Calculated properties

| formula | space group | system | theory | energy relative to the unstrained cell [meV/atom] | shear stress [GPa] |
|---|---|---|---|---|---|
| Hg₂Zn₄TeSSe₄ | C2 | +3.6% shear strain between [100] and [010] | DFT-PBEsol | 3.134 | 1.130 |